DFT-r2SCAN predicts that an O atom (bonded to 1 In and 2 Ga; 2.73 Å from the defect) at interstitial H (charge -1; as H on metal; nearest metals Ga at 1.6 Å, Zn at 1.8 Å, Zn at 2.9 Å, Zn at 3.2 Å and Zn at 3.3 Å) in amorphous InGaZnO₄ (remark: such values missed their lab check; a learned potential made the glass; the structure isn't a minimum in HSE06; usually not the lowest form at this charge) has an oxygen-17 quadrupolar coupling C_Q of 5.07 MHz and a quadrupolar asymmetry of 0.25.